Computed values

[DD-PBE0 on HSE06 geometries] wurtzite AlN, B atom occupying an Al lattice site paired with a Mg atom occupying an Al lattice site (B_{Al}–Mg_{Al}), charge +1, spin 1, about Cs symmetry, nucleus: Al with 4 N at 1.87 to 1.92 Å, 1.92 Å from the atom with the most spin (remark: the isotropic part lacks core polarization): ²⁷Al isotropic hyperfine coupling constant = -12.1 MHz, b(²⁷Al) = (A∥ − A_iso)/2 = 0.61 MHz
[HSE06] θ-Al2O3, Ga atom occupying an Al lattice site paired with a Mg atom occupying an Al lattice site (Ga_{Al}–Mg_{Al}), charge 0, spin 1/2, on the Al site with 4 O at a mean 1.77 Å and the Al site with 6 O at a mean 1.93 Å, about C1 symmetry, nucleus: Al with 6 O at 1.87 to 1.97 Å, 1.97 Å from the atom with the most spin (remark: HSE06, which gave the structure, may spread the hole too far; the isotropic part lacks core polarization): ²⁷Al isotropic hyperfine coupling constant = -15.1 MHz, b(²⁷Al) = (A∥ − A_iso)/2 = 1.04 MHz